Calculations on copper dinitrate [Pmn2₁, no. 31] with r²SCAN yield a nearest neighbours (N–O) of 1.21 Å and a nearest neighbours (Cu–O) of 1.95 Å.